First-principles data

1. tetragonal SrLuFe2O5 (space group P4/mmm): N12 (remark: doubtful) mean atomic volume 11 Å³ per atom
2. tetragonal CaZnSiGeN4 (space group I-4): HSE06 mean atomic volume 12 Å³ per atom